PBE0-D3(BJ)/SMD//B3LYP-D4 gives Ge–Ge scission by HF in aqueous media (germanium modeled as the Ge(GeH3)(OH)2–GeH3 cluster) (2 additional explicit water molecules, 1 M etchant, direct pathway without adduct formation) (remark: this method missed its lab check) a Gibbs free energy of the reactant complex relative to the separated reactants at 25 °C of 13.4 kJ/mol, a TS1 free energy relative to the separate reactants at 25 °C (Ge-F forms, Ge-Ge breaks, 2 H transfers) of 139.3 kJ/mol, a Gibbs free energy of the intermediate (bond cleaved, new group on the central atom) relative to the separated reactants at 25 °C of 125.7 kJ/mol and a Gibbs free energy of the product complex relative to the separated reactants at 25 °C of 9.3 kJ/mol. r²SCAN gives a single O atom inserted into amorphous Ti35Si22N43 (in one cell, at the most stable site, with nearby atoms Si 1.63, Ti 2.02, Ti 2.14 Å away) (remark: a most stable site has a host atom moved to another place, and a lower one may have been missed; a learned potential made the glass) a Bader charge on O of -1.51 e, an approximate V̄_O per atom of 7.0 Å³, a ΔM_cell on adding O of -0.25 μB and a greatest distance moved by a host atom (one of the nitrogen atoms) of 3.84 Å. HSE06 on r2SCAN geometries gives an O atom (bonded to 3 In and 1 Ga; 2.94 Å from the defect) at an O vacancy (charge 0; the missing O was bonded to 2 In and 1 Ga; nearest metals In at 1.6 Å, Ga at 1.6 Å, In at 2.3 Å, In at 3.2 Å and Ga at 3.5 Å) in amorphous indium gallium oxide with an atomic In:Ga ratio of 3:1 (remark: such values missed their lab check; a learned potential made the glass) a ¹⁷O quadrupolar coupling constant C_Q of 2.78 MHz. HSE06 on r2SCAN geometries gives a Zn atom (bonded to 4 O at 1.99 to 2.05 Å) in amorphous Ga-Zn oxide (Ga:Zn = 1:5) (defect-free, quenched sample 7) (remark: such values missed their lab check; a learned potential made the glass) a QCC C_Q for Zn-67 of 30.1 MHz. r2SCAN on HSE06 geometries predicts that the point defect Ir_Si in 3C-carborundum (F-43m) (3C polytype, charge 0, spin 1/2, about Cs symmetry, nucleus: C with 3 Si at 1.87 to 1.91 Å and 1 Ir at 2.00 Å, 2.0 Å from the atom with the most spin) (remark: probably depends on the cell's size; in a test radical the isotropic part was over 25% off the all-electron value) has a carbon-13 contact hyperfine coupling of 2.78 MHz and a ¹³C anisotropic hyperfine parameter b (A∥ = a + 2b) of 5.13 MHz. rev-vdW-DF2 predicts that the band of the antisymmetric C-H stretch of CH3 bonded to Si (2 modes per cell) at the reacting site after the step SiH3CH3(g) → SiH3* + CH3* (at the two atoms of one dimer (bare Si and bare Ge)) on otherwise H-terminated Si(001)-2×1 (2.4 nm² supercell) (remark: not checked against measurements; the product may have lower forms) has an infrared intensity I_⊥ (per cell, field perpendicular to the surface plane) of 0.2 km/mol. r2SCAN ΔSCF on r2SCAN+rVV10 geometries gives a C atom (bonded to O and Co) of intact adsorbed CoCp(CO)2 on bare GaN(10-10) (coverage 1.01 per nm²) (remark: not checked against measurements; less sure, as electrons probably drifted into a level that the hole pulls down) a core-level C 1s binding-energy shift (relative to C bonded to O and Co in gaseous CoCp(CO)2) of -0.91 eV and a final-state (screening) part of the C 1s shift (relative to C bonded to O and Co in gaseous CoCp(CO)2) of -1.92 eV. r2SCAN+rVV10 gives the reaction O-H* + O-Al(NMe2)2* → (O)2Al(NMe2)* + HNMe2 (later ligand exchange; following O-H* + Al(NMe2)3 → O-Al(NMe2)2* + HNMe2; the grafted Al is bonded to one O and one OH of the surface) on hydroxylated α-Al2O3(0001) slab carrying 15.3 bridging OH groups per square nanometre (1.37 nm² surface cell) (remark: not checked against measurements) a ΔE_rxn (to separated products) of 0.39 eV, a reaction energy to the separated products, at the best site found of -0.39 eV, a reaction energy to the adsorbed products, before desorption of -0.42 eV and an energy change on desorption of the product molecule (adsorbed → gas) of 0.82 eV.